First-principles data

Task: estimate the DFT-PBE result for the CoFe (010) surface (Cmme, No. 67) (thickness t = 6.0 Å).
Answer: net magnetic moment 2.2 μB/atom

Task: estimate the DFT-PBEsol result for the (0001) surface of hcp Ni (P63/mmc) (14.1 Å film).
Answer: net magnetic moment 0.6 μB/atom

Task: estimate the DFT-PBEsol result for MnFeGe2 (P21).
Answer: net magnetic moment 0.8 μB/atom

Task: estimate the DFT (r2SCAN) result for FeCo₂ (Cmcm, No. 63).
Answer: net magnetic moment 2.1 μB/atom